Simulation summary

Formula, Symmetry, System, Method, Remark, Result
Ga5N3As2, "C2, monoclinic", -, MS-PBEl, -, ΔH_f -0.16 eV atom⁻¹
YScCS (11-20), "R3m, rhombohedral", d_slab = 5.3 Å, HSE, -, CBM depth below vacuum 2.62 eV
Mn2Cr3FeO8 (manganese chromium iron oxide), "R-3m, rhombohedral", "neutral Fe-on-Cr antisite (Fe_{Cr}), 28 atoms per supercell, pure elements as reference", GGA-PBEsol, -, ΔE_f 1.74 eV
Cu3AsTe4 (110), "Pmn2_1, orthorhombic", d_slab = 10.9 Å, GGA-PBEsol, -, WF 5.10 eV
intermetallic SrMg6Al2, "P4/mmm, tetragonal", "Y substitutional on Sr (Y_{Sr}), substitution level 1/4", HSE, -, substitution energy -0.14 eV
GaAl3Sb4, Cc, "Cd substituting for Al (site 1 of 3), 1 in 12", r²SCAN, -, substitution energy 0.86 eV
ordered Sc0.25Ga0.25Al0.25In0.25N, "Pm, monoclinic", -, r²SCAN, -, calculated widest band gap in the vicinity of the Fermi level 2.215 eV; calculated E_LUMO − E_HOMO 2.215 eV
Y4RuPt3, P4/mmm, "neutral Pt vacancy (site 1 of 2), 32-atom cell", r²SCAN, -, mean radial shift ⟨Δr⟩ of the defect's first neighbours (negative if inward) -0.005 Å
intermetallic TaCo2Ni, "P4/mmm, tetragonal", "neutral Ni-site vacancy (V_{Ni}), 32 atoms per supercell, pure elements as reference", r²SCAN, -, ΔE_f 2.55 eV
Al2S3, -, "Sn substituting for Al (6-fold site) in a sheet, 1 in 8", LDA, doubtful, WF 5.21 eV
ordered Cu2ZrTe0.5S2.5, "Cm, monoclinic", -, r²SCAN, -, crystal density 4.994 g cm⁻³; mean NN distance 2.321 Å; lattice parameter along the a axis 18.99 Å; cell length b 3.824 Å; length of lattice vector c 6.705 Å; lattice parameter β (conventional cell) 98.35 deg
intermetallic Rh4Al, "I4/m, tetragonal", -, PET-MAD-S 1.6 (machine-learned potential), -, Hill-averaged shear modulus G_H 94.38 GPa; E_Hill 247.9 GPa; C11 316.4 GPa; C12 178.2 GPa; C13 179.6 GPa; C33 286.1 GPa